Simulation summary

With PBE, we obtain for Sn2Ag2Ni3Pd in Pm a volume of 15.6 Å³/atom.
With LDA+U, we obtain for WVO4 in Cmmm a net moment of 0.36 μB/atom.
With r2SCAN, we obtain for B11 TiAg in P4/nmm (-0.8% biaxial strain in the (110) plane) a density of states within about 0.2 eV of the Fermi level of 0.378 states/eV per atom, a mean Fermi velocity of 4.587 10⁵ m/s, an energy relative to the unstrained cell of 0.924 meV/atom and a mean in-plane stress, positive in tension of -0.999 GPa.
Calculations on FeNiO2 in C2/m (-1% uniaxial strain along [010]) with PBEsol yield a longest distance from O to its first shell of neighbours of 2.108 Å and a mean transverse strain of 0.328 %.